Computed values

gaseous TiCp(NH2)2, name: diamido(cyclopentadienyl)titanium / binary-encounter-Bethe (BEB) theory on Hartree-Fock orbitals with an ωB97M-V threshold (remark: not checked against measurements; Hartree-Fock's electronic state may differ from DFT's) / k_iz (Maxwellian, T_e = 2 eV): 2.4e-15 m³/s / k_iz (Maxwellian, T_e = 3 eV): 1.1e-14 m³/s / k_iz (Maxwellian, T_e = 5 eV): 4.5e-14 m³/s / k_iz (Maxwellian, T_e = 10 eV): 1.8e-13 m³/s
gaseous AsO2Cl, name: chlorodioxoarsenic / binary-encounter-Bethe (BEB) theory on Hartree-Fock orbitals with an ωB97M-V threshold (remark: not checked against measurements) / k_iz (Maxwellian, T_e = 2 eV): 5.2e-17 m³/s / k_iz (Maxwellian, T_e = 3 eV): 6.8e-16 m³/s / k_iz (Maxwellian, T_e = 5 eV): 6.4e-15 m³/s / k_iz (Maxwellian, T_e = 10 eV): 4.3e-14 m³/s
gaseous MoBr2(CO)3, name: dibromotricarbonylmolybdenum / binary-encounter-Bethe (BEB) theory on Hartree-Fock orbitals with an ωB97M-V threshold (remark: not checked against measurements; Hartree-Fock's electronic state may differ from DFT's; a ground state's spin is unsure) / k_iz (Maxwellian, T_e = 2 eV): 5.7e-16 m³/s / k_iz (Maxwellian, T_e = 3 eV): 4.3e-15 m³/s / k_iz (Maxwellian, T_e = 5 eV): 2.6e-14 m³/s / k_iz (Maxwellian, T_e = 10 eV): 1.3e-13 m³/s
gaseous AlH2(SMe), name: dihydrido(methanethiolato)aluminium / binary-encounter-Bethe (BEB) theory on Hartree-Fock orbitals with an ωB97M-V threshold (remark: not checked against measurements) / k_iz (Maxwellian, T_e = 2 eV): 3.8e-16 m³/s / k_iz (Maxwellian, T_e = 3 eV): 2.9e-15 m³/s / k_iz (Maxwellian, T_e = 5 eV): 1.8e-14 m³/s / k_iz (Maxwellian, T_e = 10 eV): 8.4e-14 m³/s
gaseous Ga(hfac), name: (hexafluoroacetylacetonato)gallium / binary-encounter-Bethe (BEB) theory on Hartree-Fock orbitals with an ωB97M-V threshold (remark: not checked against measurements) / k_iz (Maxwellian, T_e = 2 eV): 2.2e-16 m³/s / k_iz (Maxwellian, T_e = 3 eV): 1.8e-15 m³/s / k_iz (Maxwellian, T_e = 5 eV): 1.3e-14 m³/s / k_iz (Maxwellian, T_e = 10 eV): 8.1e-14 m³/s
gaseous BMeCl, name: chloro(methyl)boron / binary-encounter-Bethe (BEB) theory on Hartree-Fock orbitals with an ωB97M-V threshold (remark: not checked against measurements) / k_iz (Maxwellian, T_e = 2 eV): 3.2e-16 m³/s / k_iz (Maxwellian, T_e = 3 eV): 2e-15 m³/s / k_iz (Maxwellian, T_e = 5 eV): 1.1e-14 m³/s / k_iz (Maxwellian, T_e = 10 eV): 5.7e-14 m³/s
gaseous ZrF4(PMe3), name: tetrafluoro(trimethylphosphine)zirconium / binary-encounter-Bethe (BEB) theory on Hartree-Fock orbitals with an ωB97M-V threshold (remark: not checked against measurements; Hartree-Fock's electronic state may differ from DFT's) / k_iz (Maxwellian, T_e = 2 eV): 1.9e-16 m³/s / k_iz (Maxwellian, T_e = 3 eV): 1.7e-15 m³/s / k_iz (Maxwellian, T_e = 5 eV): 1.4e-14 m³/s / k_iz (Maxwellian, T_e = 10 eV): 9.2e-14 m³/s
gaseous PbF2, name: lead difluoride / binary-encounter-Bethe (BEB) theory on Hartree-Fock orbitals with an ωB97M-V threshold (remark: not checked against measurements; too low, as an outer core shell is left out) / k_iz (Maxwellian, T_e = 2 eV): 4.4e-17 m³/s / k_iz (Maxwellian, T_e = 3 eV): 5.1e-16 m³/s / k_iz (Maxwellian, T_e = 5 eV): 4.4e-15 m³/s / k_iz (Maxwellian, T_e = 10 eV): 2.8e-14 m³/s